Calculations on Gd3SbO7 (Cmcm) with r²SCAN (remark: doubtful: it includes the strain energy of another functional's geometry) yield a formation energy of -3.21 eV/atom.
With r²SCAN, we obtain for YCo2NiGa4 (R-3m) a formation energy of -0.36 eV/atom.
Calculations on Ti2W2AgCu5 (P4mm) with r²SCAN+rVV10 (remark: doubtful: it includes the strain energy of another functional's geometry) yield a formation energy of 0.14 eV/atom.
Calculations on Na2SnCl4 (Cmmm) with GGA-PBEsol yield a bulk modulus of 15 GPa.
Calculations on CsPbBr3 (P4/mbm) (-1.2% biaxial strain in the (001) plane) with r²SCAN yield an electron effective mass of 0.25 m_e.
Calculations on Ca4RuO6 (R-3c) (under uniaxial strain of -2.4% in the [0001] direction) with GGA-PBEsol yield a density of states within about 0.4 eV of the Fermi level of 0.267 states/eV per atom, a spin polarisation near the Fermi level of -73.89 %, a largest spin moment on one atom of 1.352 μB, an energy relative to the unstrained cell of 5.054 meV/atom and a uniaxial stress, positive in tension of -5.404 GPa.
Calculations on Ag8In3Sb (R3m) with HSE (remark: doubtful: the k-mesh, or the interpolation on it, may be too coarse) yield a density of states within about 0.4 eV of the Fermi level of 0.242 states/eV per atom.
Calculations on LaCr7O12 (Im-3) with r²SCAN yield a magnetic moment of 1.05 μB/atom.
With HSE, we obtain for BaCu2TiS4 (I222) (at 3 GPa) a computed smallest direct gap of 1.453 eV and a hole mass (harmonic mean over directions) of 0.430 m_e.
Calculations on Co4PtAl5 (P4/mmm) (under biaxial strain of -1.6% in the (001) plane) with r²SCAN yield a density of states within about 0.2 eV of the Fermi level of 0.263 states/eV per atom, an energy relative to the unstrained cell of 6.279 meV/atom and a mean in-plane stress, positive in tension of -5.406 GPa.
Calculations on MgPbSSe (R3m) (under uniaxial strain of -1.2% in the [0001] direction) with GGA-PBEsol (remark: doubtful) yield a mean electronic relative permittivity of 10.15 and a long-wavelength refractive index (mean over directions) of 3.187.
With PET-OMat-S (machine-learned potential), we obtain for TaPd6Zn (P4/mmm) a shear modulus (Hill average) of 72.04 GPa, a Young's modulus (Hill average) of 189.5 GPa, an elastic constant C11 of 242.8 GPa, an elastic constant C12 of 132.3 GPa, an elastic constant C13 of 141.4 GPa and an elastic constant C33 of 222.6 GPa.
Calculations on L12 UAl3 (uniaxial [001] strain of +2.25%, laterally clamped) with HSE (remark: not the ground state; doubtful) yield a lowest optical phonon at the zone centre (negative if imaginary) of 150.6 cm⁻¹.
With rVV10, we obtain for CoRu2Sb (Fm-3m) (under biaxial strain of +3% in the (111) plane) a density of states within about 0.2 eV of the Fermi level of 1.067 states/eV per atom, a mean Fermi velocity of 2.097 10⁵ m/s, a spin polarisation near the Fermi level of -26.07 %, a largest spin moment on one atom of 1.836 μB, a magnetocrystalline anisotropy (positive for an easy axis) of -0.067 meV/atom and a magnetocrystalline anisotropy per volume (positive for an easy axis) of -0.681 MJ/m³.
Calculations on K2PbCd2Te4 (C2/m) with MACE-MPA-0+D3(BJ) (machine-learned potential) yield a formation energy of -0.64 eV/atom.
With GGA-PBEsol, we obtain for SrMgSi4 (P6/mmm) a bulk modulus of 58 GPa.
Calculations on Ta3Cr4 (I4/mmm) with MVS yield a density of states within about 0.2 eV of the Fermi level of 0.856 states/eV per atom.
With HSE, we obtain for W2VCo2Si4 (P3m1) a volume of 14.3 Å³/atom.
Calculations on CoPd4In3 (P2/m) with PET-OMat-S (machine-learned potential) yield a volume of 16.8 Å³/atom.
With SevenNet-l3i5 (machine-learned potential), we obtain for Fe6Ga2N (P4/mmm) a shear modulus (Hill average) of 56.68 GPa, a Young's modulus (Hill average) of 155.1 GPa, an elastic constant C11 of 315.9 GPa, an elastic constant C12 of 141.0 GPa, an elastic constant C13 of 169.0 GPa and an elastic constant C33 of 206.5 GPa.
With GGA-PBEsol, we obtain for ZrRuSi (P-62m) (remark: doubtful: the k-mesh, or the interpolation on it, may be too coarse) a reflectance at 589 nm of 56.16 %, a refractive index at 589 nm of 4.187 and an extinction coefficient at 589 nm of 3.361.
Calculations on Cr2Ir (Cmcm) (+3% biaxial strain in the (001) plane, other dimensions held) with GGA-PBEsol yield an energy relative to the unstrained cell of 39.18 meV/atom and a mean in-plane stress, positive in tension of 15.98 GPa.
Calculations on CrZrN2 (C2/m) (magnetic ordering: UUD) with r²SCAN yield a density of states within about 0.4 eV of the Fermi level of 0.399 states/eV per atom, a spin polarisation near the Fermi level of 9.45 %, a largest spin moment on one atom of 2.740 μB and an energy relative to the parallel start of 119.8 meV per Cr atom.
Calculations on SrGa2As2 (R-3m) with SevenNet-l3i5 (machine-learned potential) yield a bulk modulus of 45 GPa.